Computed values

Compound, System, Functional, Remark, Result
α-cristobalite SiO2(101) at a coverage of 4.9 Cl nm⁻², "full inhibitor layer of aniline (bound by aniline + Cl* → C6H6N* + HCl), inhibitor coverage 4.9 nm⁻² (molecules), 1.63 nm² cell", r2SCAN+rVV10, this layer may not form, highest occupied state of the slab referenced to the vacuum level -4.98 eV; conduction band minimum of the slab relative to vacuum -1.10 eV
H-passivated Si(001)-2×1, "reaction GaCH3(g) + H* → GaH(CH3)* (insertion in a surface bond) at a surface Si atom, cell area 2.36 nm²", r2SCAN+rVV10, "its k-points omit Γ, so the gap may be too wide", pre-reaction HOMO level of the slab relative to E_vac -5.38 eV; lowest unoccupied eigenvalue of the slab prior to the step (E_vac = 0) -3.40 eV